Calculated properties

| crystal | symmetry | method | result |
|---|---|---|---|
| LiAg2CeCl8 | P2/m | r2SCAN+rVV10 | net moment 0.1 μB/atom |
| RbAgZn2Cl6 | C2/c | r2SCAN+rVV10 | field gradient Vzz (Zn) 3.89 ×10²¹ V/m²; field gradient's asymmetry (Zn) 0.80; quadrupole coupling size (Zn) 11.5 MHz; highest NQR line (Zn) 3.14 MHz |
| C8H8N4O2 | P-1 | r2SCAN+rVV10 | energy of formation -0.2 eV/atom |
| Tl2MnTeO6 | P-31c | r2SCAN+U+rVV10 | sizes of spin moments (with spin-orbit coupling, Mn) 2.62 μB |